## Hf3Sn (Pm-3n), on the lattice of Nb3Sn
r2SCAN results
Poisson's ratio (Voigt–Reuss–Hill average): 0.342
polycrystalline longitudinal sound velocity: 4.495 km s⁻¹
transverse acoustic velocity vT in polycrystalline form: 2.203 km s⁻¹
elastic Debye temperature θD: 277.8 K